DFT results

Crystal  Space group  Case  Functional  Remark  Result  lab value
CdSiPSb  I2<sub>1</sub>2<sub>1</sub>2<sub>1</sub>  -  B3PW91  -  calculated smallest valence-to-conduction band gap at the same k-point 1.448 eV  -
Sn<sub>7</sub>Ge<sub>3</sub>Si<sub>2</sub>  P3m1  -  optPBE-vdW  -  formation energy from the elements 0.10 eV/atom  -
antiperovskite Mg<sub>3</sub>NBi  -  -  MVS  -  hole effective mass m<sub>h</sub>* harmonically averaged over directions 0.236 m0  -
GaAl<sub>2</sub>Sb<sub>3</sub>  P3m1  -  HSE06 hybrid DFT  -  calculated smallest valence-to-conduction band gap at the same k-point 1.270 eV  -
V<sub>6</sub>C<sub>3</sub>N  R3  -  MACE-MPA-0 (machine-learned potential)  without LO-TO splitting  top zone-centre optical mode 645 cm⁻¹  -
CaSc<sub>2</sub>AlO  P4/mmm  -  SCAN+rVV10  -  calculated energy gap 0.00 eV  -
W2P3  P63/mmc  -  r2SCAN+D3(BJ)  -  DOS within ~0.2 eV of E<sub>F</sub> 0.725 states/eV per atom  -
ScAlTa<sub>2</sub>O<sub>8</sub>  P2/m  -  PET-OMAD-S (machine-learned potential)  -  lowest q = 0 optical phonon frequency ν<sub>opt</sub> (minus sign if imaginary) 48.97 cm⁻¹  -
1T-PtTe<sub>2</sub>  -  -  optB88-vdW  -  DOS within ~0.2 eV of E<sub>F</sub> 0.437 states/eV per atom; average electron speed at the Fermi level 5.418 10⁵ m/s  -
cubic perovskite BaMoO3  Pm-3m  -3% uniaxial strain along [111]  r2SCAN meta-GGA  without LO-TO splitting  top zone-centre optical mode 556 cm⁻¹  -
Ti<sub>4</sub>AuC<sub>2</sub>Sb  P-6m2  -  vdW-DF2  -  volume per atom 15.6 Å³ per atom  -
Cu<sub>3</sub>Pd  R-3m  -  HSE12s  -  calculated energy gap 0.00 eV  Cu3Pd (Fm-3m): band gap 0 eV (a metal, no gap)
AlBN2  R3m  +0.75% uniaxial strain along [0001]  mBJ  -  calculated smallest valence-to-conduction band gap at the same k-point 5.298 eV  -
PbCd<sub>3</sub>Se<sub>2</sub>S<sub>2</sub>  C2  -  HSE06 hybrid DFT  -  calculated smallest valence-to-conduction band gap at the same k-point 2.665 eV  -
InAl<sub>3</sub>P<sub>3</sub>Sb  Amm2  -  r2SCAN meta-GGA  -  lowest q = 0 optical phonon frequency ν<sub>opt</sub> (minus sign if imaginary) 37.31 cm⁻¹  -
RhB<sub>2</sub>  Pmmn  -  DFT (PBEsol)  without LO-TO splitting  top zone-centre optical mode 730 cm⁻¹  -